| Crystal | Space group | Method | Magnetization M [μ_B/atom] |
|---|---|---|---|
| BeNiF6 | P-1 | r²SCAN | 0.0 |